According to PBEsol, trigonal ordered ZnS0.5Te0.5 (space group P3m1) (+1% uniaxial strain along [11-20]) has an E_strain of 0.534 meV/atom and an axial stress under uniaxial loading (tensile positive) of 0.727 GPa.
At the PBEsol level, InAl2P2As (space group I-4m2) (-3.6% uniaxial strain along [110], other dimensions held) shows an E_strain of 10.42 meV/atom and an axial stress under uniaxial loading (tensile positive) of -4.076 GPa.
At the r²SCAN+rVV10 level, trigonal ordered Hg0.375Zn0.625S0.625Se0.375 (space group P3m1) (-1.2% biaxial strain in the (0001) plane) shows an E_strain of 2.263 meV/atom and an average in-plane stress (tensile positive) of -1.353 GPa.
According to PBEsol, cubic HfAuIn (space group F-43m) (-1% biaxial strain in the (001) plane) has an E_strain of 2.653 meV/atom and an average in-plane stress (tensile positive) of -1.873 GPa.
At the PBEsol level, tetragonal ordered In0.25Al0.75Sb (space group I-42m) (+2% biaxial strain in the (100) plane) shows an E_strain of 5.410 meV/atom and an average in-plane stress (tensile positive) of 1.396 GPa.
According to bond-order (force field), hexagonal zinc telluride (space group P6_3mc) (+3% biaxial strain in the (11-20) plane, other dimensions held) has an E_strain of 17.80 meV/atom and an average in-plane stress (tensile positive) of 3.128 GPa.
At the GFN1-xTB (tight binding) level, orthorhombic ordered AlP0.5As0.25Sb0.25 (space group Amm2) (+0.75% biaxial strain in the (001) plane) shows an E_strain of 0.661 meV/atom and an average in-plane stress (tensile positive) of 0.638 GPa.
According to r²SCAN, orthorhombic YScInN3 (space group Imm2) (-1.5% biaxial strain in the (001) plane, other dimensions held) has an E_strain of 8.955 meV/atom and an average in-plane stress (tensile positive) of -7.261 GPa.
At the OFR2 level, zinc-blende beryllium sulfide (space group F-43m) (+1% biaxial strain in the (110) plane) shows an E_strain of 1.785 meV/atom and an average in-plane stress (tensile positive) of 2.096 GPa.
According to MACE-MPA-0 (machine-learned potential), trigonal In3BN3P (space group P3m1) (-1% biaxial strain in the (11-20) plane) has an E_strain of 1.617 meV/atom and an average in-plane stress (tensile positive) of -1.685 GPa.
At the MS-B86bl level, GaAl3P2Sb2 (space group P-4m2) (+2% uniaxial strain along [001], other dimensions held) shows an E_strain of 2.109 meV/atom and an axial stress under uniaxial loading (tensile positive) of 2.023 GPa.
At the PBEsol+D3(BJ) level, trigonal ordered In0.5Al0.5P (space group P3m1) (-1.5% biaxial strain in the (0001) plane) shows an E_strain of 5.285 meV/atom and an average in-plane stress (tensile positive) of -2.549 GPa.
At the PBEsol level, KHBr2 (space group R-3m) (-3.6% uniaxial strain along [1-100]) shows an E_strain of 0.487 meV/atom and an axial stress under uniaxial loading (tensile positive) of -0.105 GPa.
At the PBEsol level, alpha-zinc pyrovanadate (-0.5% uniaxial strain along [001]) shows an E_strain of 0.115 meV/atom and an axial stress under uniaxial loading (tensile positive) of -0.548 GPa.
According to r²SCAN, CsKBe2Br6 (space group Cm) (-0.75% biaxial strain in the (100) plane) has an E_strain of 0.437 meV/atom and an average in-plane stress (tensile positive) of -0.299 GPa.
At the PBEsol level, Al6PAs5 (space group C222) (-1.5% biaxial strain in the (001) plane) shows an E_strain of 3.663 meV/atom and an average in-plane stress (tensile positive) of -1.735 GPa.
According to MACE-MPA-0 (machine-learned potential), Ag2VPO6 (space group C2/m) (+2% biaxial strain in the (010) plane, other dimensions held) has an E_strain of 3.836 meV/atom and an average in-plane stress (tensile positive) of 2.233 GPa.
According to r²SCAN, BiGaO3 (space group Pcca) (+2.4% uniaxial strain along [001], other dimensions held) has an E_strain of 2.633 meV/atom and an axial stress under uniaxial loading (tensile positive) of 2.485 GPa.
According to PBEsol+U, tetragonal AgZn2InO4 (space group I-42m) (-3% uniaxial strain along [110]) has an E_strain of 3.494 meV/atom and an axial stress under uniaxial loading (tensile positive) of -2.752 GPa.
According to BEEF-vdW, tetragonal Sr2AlNbO6 (strontium aluminum niobate) (space group I4/m) (-2.4% uniaxial strain along [110]) (remark: doubtful) has an E_strain of 5.429 meV/atom and an axial stress under uniaxial loading (tensile positive) of -5.988 GPa.
At the LDA level, B2 PdAl (+1.2% biaxial strain in the (001) plane) (remark: doubtful: the k-mesh, or the interpolation on it, may be too coarse) shows an E_strain of 0.849 meV/atom and an average in-plane stress (tensile positive) of 1.182 GPa.
According to PBEsol, monoclinic RbTlPdF3Br (space group Pm) (-1% biaxial strain in the (001) plane) has an E_strain of 0.619 meV/atom and an average in-plane stress (tensile positive) of -0.445 GPa.
According to rigid-ion Morse (force field), Mg3ZnO4 (space group Pmmm) (-3% uniaxial strain along [010], other dimensions held) has an E_strain of 9.128 meV/atom and an axial stress under uniaxial loading (tensile positive) of -11.12 GPa.
At the PET-MAD-S 1.6 (machine-learned potential) level, B1 scandium monosulfide (-0.75% uniaxial strain along [001]) shows an E_strain of 0.746 meV/atom and an axial stress under uniaxial loading (tensile positive) of -1.825 GPa.